DFT results

Calculations on orthorhombic CuLaSSe2Sn (Cmcm) with r2SCAN shifted to the HSE06 gap yield a calculated absorption onset relative to the band gap of 0.28 eV, a direct absorption onset at α = 10 μm⁻¹ of 2.57 eV, a direct absorption coefficient at 589 nm of 1.3 per μm and an ideal PCE at 0.5 μm absorber thickness (direct transitions only) of 18.7 %.
With r2SCAN+U, we obtain for triclinic CuO14S2Tb2Te2 (P-1) a Te 5p electron count per atom (filled states) of 1.9, a barycentre of the filled part of the Te 5p band referenced to the valence band edge E_v of -3.95 eV, a S 3p electron count per atom (filled states) of 1.2, a barycentre of the filled part of the S 3p band referenced to the valence band edge E_v of -6.53 eV, an O 2p electron count per atom (filled states) of 4.9 and a barycentre of the filled part of the O 2p band referenced to the valence band edge E_v of -2.87 eV.